Computed values

| formula | space group | case | functional | remark | result |
|---|---|---|---|---|---|
| BaAl2S2Se2 | Cccm, no. 66 | point defect As_Se, 25% As substitution | r²SCAN+D3(BJ) | - | net spin magnetisation per cell 1 μB; highest spin moment of any atom 0.418 μB |
| Ti2MnIr2NiAl2 | P-4m2, no. 115 | - | optB88-vdW | - | density of states N(E) averaged over approximately EF ± 0.4 eV 0.476 states/eV per atom |
| Ag7In3(110) surface | C2/m, no. 12 | slab thickness = 8.1 Å | GGA-PBEsol | doubtful | density of states N(E) averaged over approximately EF ± 0.2 eV 0.293 states/eV per atom |
| V2Pt9Au | P4/mmm, no. 123 | point defect Ni_Pt (site 4 of 4), 1 of 18 replaced | GGA-PBEsol | - | substitution energy E_sub 0.12 eV |
| Ta2NbN3 | P6_3/mmc, no. 194 | - | HSE | - | density of states N(E) averaged over approximately EF ± 0.4 eV 0.198 states/eV per atom |
| Ag2ZnCl4 | I-4 | Ga substituting for Zn, 1 in 5 | PET-OMat-S (machine-learned potential) | - | substitution energy E_sub 1.06 eV |
| Lu2ZrO5 | Cmcm | (010) surface, 10.9 Å film | r²SCAN+D3(BJ)-ATM | - | ionization energy 6.55 eV |
| Au3Cu8 | C2/m, no. 12 | point defect V_Au^{0} (next to 12 Cu), supercell of 33 atoms, under gold-rich conditions | r²SCAN | - | formation energy 1.63 eV |
| BaIrNiZn | R3m, no. 160 | - | r²SCAN | - | lattice parameter a 4.280 angstrom; unit cell dimension c 16.52 angstrom; theoretical density 8.625 g/cm^3; mean NN distance 2.628 angstrom; shortest interatomic distance 2.481 angstrom |
| PbFAt | P4/nmm, no. 129 | ultrathin sheet, 2-layer | r²SCAN+rVV10 | - | cleavage energy 0.26 J/m² |
| Bi5SbSe3Te6 | - | ultrathin sheet | HISS+SOC | - | computed widest gap in the density of states around EF 0.551 eV; computed energy gap between occupied and unoccupied states 0.551 eV |
| V4InAlC2(11-20) surface | P-6m2, no. 187 | slab thickness = 7.3 Å | r²SCAN | - | mean NN distance 2.154 angstrom; vertical distance between the film's topmost and bottommost nuclei 6.362 angstrom; shortest interatomic distance 1.883 angstrom |